[RPBE] fcc gold bicrystal with a Σ3 [1-10] asymmetric tilt boundary joining (771) and (113) planes (remark: the same calculation in r2SCAN missed its lab check; sensitive to the k-points): GB energy = 0.146 J m⁻²
[PBEsol] Σ67 (337)[1-10] symmetric tilt grain boundary in fluorite NiSi2 (remark: not checked against measurements; a lower structure may exist; may depend on the cell's size): GB energy = 0.746 J m⁻²
[PBEsol] fcc Cu Σ83(119)[1-10] STGB (remark: the same calculation in r2SCAN missed its lab check; may depend on the cell's size): GB energy = 0.742 J m⁻²
[RPBE] the asymmetric 51.7° grain boundary (6 -8 5)/(2 0 -1) (Σ25) in CsCl-type RuAl (remark: not checked against measurements): GB energy = 1.52 J m⁻²
[r²SCAN] the asymmetric 48.6° grain boundary (2 -5 0)/(-14 -1 8) (Σ87) in fcc Rh (remark: not checked against measurements): GB energy = 1.69 J m⁻²
[PBEsol] Σ29 (730)[001] symmetric tilt grain boundary in bcc W (remark: the same calculation in r2SCAN missed its lab check): GB energy = 2.824 J m⁻²
[PBEsol] the Σ3 (771)/(113)[1-10] asymmetric tilt grain boundary in fcc Ir (remark: the same calculation in r2SCAN missed its lab check): GB energy = 1.077 J m⁻²
[r²SCAN] Σ17 (530)[001] symmetric tilt grain boundary in CsCl-type NiAl (remark: not checked against measurements): GB energy = 1.209 J m⁻², excess volume per unit area = 0.32 Å